DFT results

adsorbed ZnF on W(110) was studied in rev-vdW-DF2 (remark: some starts fell apart, so it may be short-lived), where its minimum adsorbate–surface Zn–W distance equals 2.53 Å, its minimum adsorbate–surface F–W distance equals 2.07 Å and its adsorbate Zn–F bond length equals 2.08 Å.